Simulation summary

Task: estimate the RPBE result for NiSn(100) in C2/m.
Answer: E_ads(H) from RPBE -0.38 eV

Q: What does r2SCAN meta-GGA give for N3Ti2Zr2 in C2/m?
A: The bulk modulus is 219 GPa.

Q: What does HSE06 hybrid DFT give for Ag3CrF6 in C2/c?
A: The theoretical band gap is 3.08 eV.

Q: What does r2SCAN meta-GGA give for CoIr in Pmma?
A: The E_f is 0.04 eV atom⁻¹.

Q: What does r2SCAN meta-GGA give for Mo4P5(001) in I4_1md?
A: The surface energy per unit area is 0.44 J/m2.

Task: estimate the r2SCAN meta-GGA result for Mg5SSe3Te in R-3m.
Answer: shear modulus 44 GPa and tensile modulus 108 GPa

Q: What does r2SCAN meta-GGA give for NTa2 in P-3m1 (spin-restricted)?
A: The average volume per atom is 13.3 Å3/atom.

Q: What does r2SCAN meta-GGA give for ordered SiTe1.25Se0.75 in P2_1/c?
A: The calculated density is 3.79 g cm⁻³, the energy above the convex hull of competing phases is 5 meV per atom and the crystal binding energy relative to isolated atoms is 3.39 eV atom⁻¹.

Q: What does r2SCAN meta-GGA give for HfLa2O6Ru(001) in P2_1/c?
A: The surface energy per unit area is 1.42 J/m2.

Task: estimate the r2SCAN+rVV10 result for F24P8PtRu(201) in Cmm2.
Answer: surface energy per unit area 0.11 J/m2

Q: What does r2SCAN+U give for the (102) surface of MgMnHfO4 in P4122?
A: The surface energy per unit area is 1.57 J/m2.

Task: estimate the r2SCAN+D4 result for AgCuS4Sb2 in P2_1/m.
Answer: weighted surface energy of the Wulff shape 0.41 J/m2, fraction of the Wulff shape covered by the predominant {hkl} family 32 %, ECS flatness 1.03, Wulff shape elongation 1.15, sphericity of the equilibrium crystal shape 0.92 and energy of formation for a particle 5 nanometres in size -0.211 eV atom⁻¹

Q: What does r2SCANh give for CdZnAsI in Pna21?
A: The average volume per atom is 30.3 Å3/atom.

Q: What does HSE06 hybrid DFT give for O3ScV in R-3?
A: The theoretical smallest direct band-gap energy Eg,dir is 2.78 eV.

Task: estimate the HSE06 hybrid DFT result for GaGe2Lu3Mg2O12 in I4_1/acd.
Answer: theoretical band gap 5.08 eV

Q: What does r2SCAN+rVV10 give for AsAuS2 in R-3 (face: (1 0 1))?
A: The relative area of the {101} form in the equilibrium morphology is 50 %.

Q: What does r2SCAN meta-GGA give for As3Gd5Sr2Te4(001) in I4/mmm?
A: The WF is 2.17 eV.

Q: What does r2SCAN+rVV10 give for FS7Se8Si7W in P1 (remark: the magnetic order is undecided)?
A: The net magnetic moment μ is 0.12 μB per atom.

Task: estimate the r2SCAN+rVV10, for its lowest face result for KLaTe2 in R-3m.
Answer: surface energy 0.39 J/m2 and ionisation potential (IP) of the facet 4.86 eV

Q: What does r2SCAN meta-GGA give for BaGe8In2N14Pb in P3?
A: The net magnetic moment μ is 0.00 μB per atom.

Q: What does r2SCAN meta-GGA give for Mg6N12ScZr5 in P2/m?
A: The r²SCAN adsorption energy of F is -0.17 eV.

Task: estimate the r2SCAN+rVV10 result for EuGe15SiTe31 in P1 (remark: the magnetic order is undecided).
Answer: net magnetic moment μ 0.15 μB per atom

Q: What does r2SCAN+rVV10 give for Li2Ca6Mg3ZrS12 in C2?
A: The calculated density is 2.53 g cm⁻³, the energy above the convex hull of competing phases is 154 meV per atom and the crystal binding energy relative to isolated atoms is 4.65 eV atom⁻¹.

Task: estimate the r2SCAN meta-GGA result for CoCuS2 in I-42d.
Answer: net magnetic moment μ 0.00 μB per atom